Simulation summary

Formula; Functional; Remark; Result
InxAl1−xAs (x = 0.75)–InxAl1−xP (x = 0.8125) heterointerface on a (001) InP substrate; HSE06 + SOC; -; "Ec(In0.8125Al0.1875P) - Ec(In0.75Al0.25As) 0.372 eV; Ev(In0.75Al0.25As) - Ev(In0.8125Al0.1875P) 0.425 eV; calculated bandgap of In0.75Al0.25As 0.878 eV; calculated bandgap of In0.8125Al0.1875P 1.676 eV"
GaAs1−xSbx (x = 0.5625)–Al0.5625Ga0.4375As0.4375Sb0.5625 heterointerface on a (001) InP substrate; HSE06 + SOC; -; "Ec(Al0.5625Ga0.4375As0.4375Sb0.5625) - Ec(GaAs0.4375Sb0.5625) 0.511 eV; Ev(GaAs0.4375Sb0.5625) - Ev(Al0.5625Ga0.4375As0.4375Sb0.5625) 0.246 eV; calculated bandgap of GaAs0.4375Sb0.5625 0.693 eV; calculated bandgap of Al0.5625Ga0.4375As0.4375Sb0.5625 1.449 eV"
GaAs–In0.25Al0.125Ga0.625As0.5P0.5 heterointerface on a (001) GaAs substrate; HSE06 + SOC; -; "Ec(In0.25Al0.125Ga0.625As0.5P0.5) - Ec(GaAs) 0.181 eV; Ev(GaAs) - Ev(In0.25Al0.125Ga0.625As0.5P0.5) 0.239 eV; calculated bandgap of GaAs 1.304 eV; calculated bandgap of In0.25Al0.125Ga0.625As0.5P0.5 1.724 eV"
In0.1875Al0.625Ga0.1875As–AlxGa1−xAs (x = 0.625) heterointerface on a (001) AlP0.625Sb0.375 substrate; HSE06 + SOC; -; "Ec(Al0.625Ga0.375As) - Ec(In0.1875Al0.625Ga0.1875As) -0.011 eV; Ev(In0.1875Al0.625Ga0.1875As) - Ev(Al0.625Ga0.375As) -0.029 eV; calculated bandgap of In0.1875Al0.625Ga0.1875As 1.903 eV; calculated bandgap of Al0.625Ga0.375As 1.863 eV"
In0.875Ga0.125As0.625Sb0.375–InxAl1−xSb (x = 0.5) heterointerface on a (001) InP0.375Sb0.625 substrate; HSE06 + SOC; a layer has next to no gap; "Ec(In0.5Al0.5Sb) - Ec(In0.875Ga0.125As0.625Sb0.375) 1.140 eV; Ev(In0.875Ga0.125As0.625Sb0.375) - Ev(In0.5Al0.5Sb) -0.021 eV; calculated bandgap of In0.875Ga0.125As0.625Sb0.375 -0.084 eV; calculated bandgap of In0.5Al0.5Sb 1.035 eV"
GaAs–InxGa1−xAs (x = 0.1875) heterointerface on a (001) GaAs substrate; HSE06 + SOC; -; "Ec(In0.1875Ga0.8125As) - Ec(GaAs) -0.192 eV; Ev(GaAs) - Ev(In0.1875Ga0.8125As) -0.078 eV; calculated bandgap of GaAs 1.304 eV; calculated bandgap of In0.1875Ga0.8125As 1.035 eV"
ZnxCd1−xSe (x = 0.5)–CdS1−xTex (x = 0.0625) heterointerface on a (001) InP substrate; HSE06 + SOC; -; "Ec(CdS0.9375Te0.0625) - Ec(Zn0.5Cd0.5Se) -0.219 eV; Ev(Zn0.5Cd0.5Se) - Ev(CdS0.9375Te0.0625) 0.257 eV; calculated bandgap of Zn0.5Cd0.5Se 1.751 eV; calculated bandgap of CdS0.9375Te0.0625 1.790 eV"
In0.5625Ga0.4375As/InP on InP(001); HSE06 + SOC; -; "Ec(InP) - Ec(In0.5625Ga0.4375As) 0.330 eV; Ev(In0.5625Ga0.4375As) - Ev(InP) 0.453 eV; calculated bandgap of In0.5625Ga0.4375As 0.601 eV; calculated bandgap of InP 1.384 eV"
NaNbO3–KTaO3 heterointerface on a (001) NaNbO3 substrate; a dielectric-dependent hybrid + SOC; this method failed a lab check: barrier for electrons; Ec(KTaO3) - Ec(NaNbO3) 0.280 eV
ZnO–MgxZn1−xO (x = 0.1875) heterointerface on a (0001) GaN substrate; HSE06 + SOC; -; "Ec(Mg0.1875Zn0.8125O) - Ec(ZnO) 0.248 eV; calculated bandgap of ZnO 2.459 eV; calculated bandgap of Mg0.1875Zn0.8125O 2.844 eV"
InxAl1−xAs (x = 0.25)–InP heterointerface on a (001) InP substrate; HSE06 + SOC; -; "Ec(InP) - Ec(In0.25Al0.75As) -0.509 eV; Ev(In0.25Al0.75As) - Ev(InP) 0.140 eV; calculated bandgap of In0.25Al0.75As 1.753 eV; calculated bandgap of InP 1.384 eV"
GaSb–AlxGa1−xSb (x = 0.875) heterointerface on a (110) GaSb substrate; HSE06 + SOC; -; "Ec(Al0.875Ga0.125Sb) - Ec(GaSb) 0.418 eV; Ev(GaSb) - Ev(Al0.875Ga0.125Sb) 0.365 eV; calculated bandgap of GaSb 0.593 eV; calculated bandgap of Al0.875Ga0.125Sb 1.376 eV"
AlxGa1−xSb (x = 0.4375)–AlxGa1−xSb (x = 0.875) heterointerface on a (001) InAs substrate; HSE06 + SOC; -; "Ec(Al0.875Ga0.125Sb) - Ec(Al0.4375Ga0.5625Sb) 0.047 eV; Ev(Al0.4375Ga0.5625Sb) - Ev(Al0.875Ga0.125Sb) 0.198 eV; calculated bandgap of Al0.4375Ga0.5625Sb 1.113 eV; calculated bandgap of Al0.875Ga0.125Sb 1.358 eV"
GaAs0.875Sb0.125/In0.4375Al0.5625As on In0.3125Ga0.6875As(001); HSE06 + SOC; -; "Ec(In0.4375Al0.5625As) - Ec(GaAs0.875Sb0.125) 0.328 eV; Ev(GaAs0.875Sb0.125) - Ev(In0.4375Al0.5625As) 0.467 eV; calculated bandgap of GaAs0.875Sb0.125 0.823 eV; calculated bandgap of In0.4375Al0.5625As 1.619 eV"
In0.6875Al0.3125As0.6875Sb0.3125/GaSb on GaSb(110); HSE06 + SOC; -; "Ec(GaSb) - Ec(In0.6875Al0.3125As0.6875Sb0.3125) 0.459 eV; Ev(In0.6875Al0.3125As0.6875Sb0.3125) - Ev(GaSb) -0.469 eV; calculated bandgap of In0.6875Al0.3125As0.6875Sb0.3125 0.603 eV; calculated bandgap of GaSb 0.593 eV"
BiScxIn1−xO3 (x = 0.5)–SrxCa1−xZrO3 (x = 0.5) heterointerface on a (001) BiScO3 substrate; a dielectric-dependent hybrid + SOC; this method failed a lab check: barrier for electrons; Ec(Sr0.5Ca0.5ZrO3) - Ec(BiSc0.5In0.5O3) 1.114 eV
MgS–HgxMg1−xS (x = 0.125) heterointerface on a (001) GaAs substrate; HSE06 + SOC; -; "Ec(Hg0.125Mg0.875S) - Ec(MgS) -0.713 eV; Ev(MgS) - Ev(Hg0.125Mg0.875S) -0.406 eV; calculated bandgap of MgS 4.534 eV; calculated bandgap of Hg0.125Mg0.875S 3.415 eV"
Si1−xGex (x = 0.0625)–Si1−xGex (x = 0.34375) heterointerface on a (001) Si substrate; HSE06 + SOC; -; "Ec(Si0.65625Ge0.34375) - Ec(Si0.9375Ge0.0625) 0.096 eV; Ev(Si0.9375Ge0.0625) - Ev(Si0.65625Ge0.34375) -0.293 eV; calculated bandgap of Si0.9375Ge0.0625 1.073 eV; calculated bandgap of Si0.65625Ge0.34375 0.875 eV"
InxGa1−xAs (x = 0.5)–AlAs1−xSbx (x = 0.5) heterointerface on a (110) InP substrate; HSE06 + SOC; -; "Ec(AlAs0.5Sb0.5) - Ec(In0.5Ga0.5As) 0.858 eV; Ev(In0.5Ga0.5As) - Ev(AlAs0.5Sb0.5) 0.019 eV; calculated bandgap of In0.5Ga0.5As 0.644 eV; calculated bandgap of AlAs0.5Sb0.5 1.520 eV"
AlxGa1−xAs (x = 0.375)–In0.0625Al0.1875Ga0.75As0.875Sb0.125 heterointerface on a (110) GaAs substrate; HSE06 + SOC; -; "Ec(In0.0625Al0.1875Ga0.75As0.875Sb0.125) - Ec(Al0.375Ga0.625As) -0.168 eV; Ev(Al0.375Ga0.625As) - Ev(In0.0625Al0.1875Ga0.75As0.875Sb0.125) -0.382 eV; calculated bandgap of Al0.375Ga0.625As 1.811 eV; calculated bandgap of In0.0625Al0.1875Ga0.75As0.875Sb0.125 1.261 eV"
GaSb–Hg0.4375Mg0.5625Se0.8125Te0.1875 heterointerface on a (110) GaSb substrate; HSE06 + SOC; this method failed a lab check: barrier for electrons; Ec(Hg0.4375Mg0.5625Se0.8125Te0.1875) - Ec(GaSb) -0.474 eV
ZnS1−xSex (x = 0.6875)–HgxMg1−xS (x = 0.3125) heterointerface on a (001) GaAs substrate; HSE06 + SOC; -; "Ec(Hg0.3125Mg0.6875S) - Ec(ZnS0.3125Se0.6875) -0.546 eV; Ev(ZnS0.3125Se0.6875) - Ev(Hg0.3125Mg0.6875S) 0.686 eV; calculated bandgap of ZnS0.3125Se0.6875 2.455 eV; calculated bandgap of Hg0.3125Mg0.6875S 2.594 eV"
GaAs1−xPx (x = 0.9375)–AlxGa1−xP (x = 0.4375) heterointerface on a (001) GaP substrate; HSE06 + SOC; -; "Ec(Al0.4375Ga0.5625P) - Ec(GaAs0.0625P0.9375) -0.250 eV; Ev(GaAs0.0625P0.9375) - Ev(Al0.4375Ga0.5625P) 0.312 eV; calculated bandgap of GaAs0.0625P0.9375 2.154 eV; calculated bandgap of Al0.4375Ga0.5625P 2.216 eV"
Hg0.3125Zn0.4375Mg0.25S–AlAs0.1875P0.5625Sb0.25 heterointerface on a (110) In0.5625Ga0.4375P substrate; HSE06 + SOC; this method failed a lab check: barrier for electrons; Ec(AlAs0.1875P0.5625Sb0.25) - Ec(Hg0.3125Zn0.4375Mg0.25S) 0.584 eV